the reactant complex of the gas-phase ligand exchange Ta(CH3)3Cl2 + GeH4 → TaH(CH3)2Cl2 + GeH3CH3 (singlet) was studied in ωB97M-V//ωB97X-D3(BJ) (remark: not checked against measurements), where its enthalpy at 298 K relative to the separated reactants equals -6.3 kJ/mol.

Within ωB97M-V//ωB97X-D3(BJ) (ωB97X-V for some structures), the post-abstraction complex for ReCl₅ + SiCl₃ → ReCl₄ + SiCl₄ (gas phase) (total spin 3/2) (remark: not checked against measurements; strong spin-orbit coupling is left out) is found to have an enthalpy at 298 K relative to the separated reactants of -250.0 kJ/mol.

Within PBE0-D3(BJ)//ωB97X-D3(BJ), the reactant complex of the gas-phase protolysis Sc(OH)2Br + H2O → Sc(OH)3 + HBr (singlet) (remark: not checked against measurements) is found to have an enthalpy at 298 K relative to the separated reactants of -98.8 kJ/mol.

the reactant complex of the gas-phase oxidative addition Rh(EtCp)(CO) + SiH2Cl2 → Rh(SiH2Cl)(EtCp)Cl(CO) (S = 0) was studied in r2SCAN-D4//ωB97X-D3(BJ) (remark: not checked against measurements), where its enthalpy at 298 K relative to the separated reactants equals -75.9 kJ/mol.

the product complex of the gas-phase abstraction Ir(acac)3 + OH → Ir(CH3C(O)CHC(CH2)O)(acac)2 + H2O (doublet; acac: acetylacetonate) was studied in PW6B95-D3(BJ)//ωB97X-D3(BJ) (remark: not checked against measurements), where its enthalpy at 298 K relative to the separated reactants equals -127.9 kJ/mol.

Within ωB97M-V//ωB97X-D3(BJ), the reactant complex of the protolysis reaction WOF₄ + (CH₃)₂NNH₂ → WO(CH₃N(CH₃)NH)F₃ + HF in the gas phase (S = 0) (remark: not checked against measurements) is found to have an enthalpy at 298 K relative to the separated reactants of -110.4 kJ/mol.

the reactant complex of the gas-phase abstraction Nb(CH3)3Cl2 + NH2 → Nb(CH2)(CH3)2Cl2 + NH3 (doublet) was studied in PW6B95-D3(BJ)//ωB97X-D3(BJ) (remark: not checked against measurements), where its enthalpy at 298 K relative to the separated reactants equals -53.4 kJ/mol.

the reactant complex of the protolysis reaction MoOF₄ + (CH₃)₂NNH₂ → MoO(CH₃N(CH₃)NH)F₃ + HF in the gas phase (S = 0) was studied in PW6B95-D3(BJ)//ωB97X-D3(BJ) (remark: not checked against measurements), where its enthalpy at 298 K relative to the separated reactants equals -92.9 kJ/mol.

Within ωB97M-V//ωB97X-D3(BJ), the reactant complex of the gas-phase ligand exchange Ir(EtCp)(cod) + AlH3 → IrH(cod) + AlH2(EtCp) (singlet; cod: 1,5-cyclooctadiene) (remark: not checked against measurements) is found to have an enthalpy at 298 K relative to the separated reactants of -66.1 kJ/mol.

the gas-phase adduct of Rh(CH₃O)₂Cl with CH₃OH preceding protonolysis to Rh(CH₃O)₃ and HCl (S = 0) was studied in r2SCAN-D4//ωB97X-D3(BJ) (remark: not checked against measurements), where its enthalpy at 298 K relative to the separated reactants equals -54.1 kJ/mol.

an intermediate of the gas-phase ligand exchange Ta(N(CH3)2)5 + Al(CH3)3 → Ta(N(CH3)2)4(CH3) + Al(N(CH3)2)(CH3)2 (singlet, with both the old and the new bonds) was studied in ωB97M-V//ωB97X-D3(BJ) (remark: not checked against measurements), where its enthalpy at 298 K relative to the separated reactants equals -84.9 kJ/mol.

Within r2SCAN-D4//ωB97X-D3(BJ), the prereaction complex for gas-phase formation of RhH₂(SH)(CO)₃ from RhH(CO)₃ and H₂S by oxidative addition (OA) (S = 0) (remark: not checked against measurements) is found to have an enthalpy at 298 K relative to the separated reactants of -40.6 kJ/mol.

the product complex of the gas-phase ligand exchange BH(CH3)2 + BH3 → BH2CH3 + BH2CH3 (S = 0) was studied in PW6B95-D3(BJ)//ωB97X-D3(BJ) (remark: not checked against measurements), where its enthalpy at 298 K relative to the separated reactants equals -145.6 kJ/mol.

an intermediate of the gas-phase protolysis Rh(hfac)(CO)2 + (CH3)2NNH2 → Rh(CH3N(CH3)NH)(CO)2 + Hhfac (singlet, whose only reacting bonds are the old H-N and the new Rh-N; Hhfac: hexafluoroacetylacetone (enol), hfac: hexafluoroacetylacetonate) was studied in PW6B95-D3(BJ)//ωB97X-D3(BJ) (remark: not checked against measurements), where its enthalpy at 298 K relative to the separated reactants equals 6.7 kJ/mol.

the reactant complex of the gas-phase ligand exchange TaCp(CO)4 + Al(CH3)3 → Ta(CH3)(CO)4 + Al(CH3)2Cp (S = 0) was studied in PBE0-D3(BJ)//ωB97X-D3(BJ) (remark: not checked against measurements), where its enthalpy at 298 K relative to the separated reactants equals -33.5 kJ/mol.

the reactant complex of the gas-phase ligand exchange MoO2(acac)2 + BCl3 → MoO2(acac)Cl + BCl2OC(CH3)(CHC(CH3)(O)) (singlet; acac: acetylacetonate) was studied in PW6B95-D3(BJ)//ωB97X-D3(BJ) (ωB97X-V for some structures) (remark: not checked against measurements), where its enthalpy at 298 K relative to the separated reactants equals -82.7 kJ/mol.

the product complex of the gas-phase abstraction Ir(MeCp)(chd) + O → Ir(cyclo[CH2CHCHCHCHCH])(MeCp) + OH (triplet; chd: 1,3-cyclohexadiene) was studied in ωB97M-V//ωB97X-D3(BJ) (remark: not checked against measurements), where its enthalpy at 298 K relative to the separated reactants equals -230.8 kJ/mol.

an intermediate of the gas-phase ligand exchange Ir(acac)(cod) + Al(CH3)3 → Ir(CH3)(cod) + Al(acac)(CH3)2 (singlet, with both the old and the new bonds; acac: acetylacetonate, cod: 1,5-cyclooctadiene) was studied in ωB97M-V//ωB97X-D3(BJ) (remark: not checked against measurements), where its enthalpy at 298 K relative to the separated reactants equals -91.6 kJ/mol.

an intermediate formed when WH₃F₃ undergoes gas-phase ligand exchange with AlH₃ to yield WH₄F₂ and AlH₂F (total spin 0, having both the existing and the new bonds) was studied in PW6B95-D3(BJ)//ωB97X-D3(BJ) (remark: not checked against measurements), where its enthalpy at 298 K relative to the separated reactants equals -170.9 kJ/mol.

Within PBE0-D3(BJ)//ωB97X-D3(BJ), the reactant complex of the gas-phase protolysis Cu(hfac)(vtms) + H2O2 → Cu(vtms)(OOH) + Hhfac (singlet; Hhfac: hexafluoroacetylacetone (enol), hfac: hexafluoroacetylacetonate, vtms: vinyltrimethylsilane, SiC5H12) (remark: not checked against measurements) is found to have an enthalpy at 298 K relative to the separated reactants of -31.5 kJ/mol.

the product complex of the gas-phase protolysis Rh(C2H4)2(acac) + N2H4 → Rh(NH2NH)(C2H4)2 + Hacac (singlet; Hacac: acetylacetone (enol), acac: acetylacetonate) was studied in PBE0-D3(BJ)//ωB97X-D3(BJ) (remark: not checked against measurements), where its enthalpy at 298 K relative to the separated reactants equals 46.2 kJ/mol.

Within r2SCAN-D4//ωB97X-D3(BJ), an intermediate of the gas-phase ligand exchange Ru(C2H5)Cp(CO)2 + Al(CH3)3 → Ru(C2H5)(CH3)(CO)2 + Al(CH3)2Cp (total spin 0, having both the existing and the new bonds) (remark: not checked against measurements) is found to have an enthalpy at 298 K relative to the separated reactants of 39.7 kJ/mol.

an intermediate formed when Ti(CH₃)₂Cl₂ undergoes gas-phase ligand exchange with Al(CH₃)₃ to yield Ti(CH₃)₃Cl and Al(CH₃)₂Cl (total spin 0, having both the existing and the new bonds) was studied in PW6B95-D3(BJ)//ωB97X-D3(BJ) (remark: not checked against measurements), where its enthalpy at 298 K relative to the separated reactants equals -41.3 kJ/mol.

Within ωB97M-V//ωB97X-D3(BJ), the gas-phase adduct of Hf(CH₃O)(NH₂)₃ with NH₃ preceding protonolysis to Hf(NH₂)₄ and CH₃OH (S = 0) (remark: not checked against measurements) is found to have an enthalpy at 298 K relative to the separated reactants of -54.7 kJ/mol.